| compound | symmetry | theory | density of states within about 0.4 eV of the Fermi energy [states/eV per atom] |
|---|---|---|---|
| orthorhombic Se | No. 51 | revPBE+SOC | 0.493 |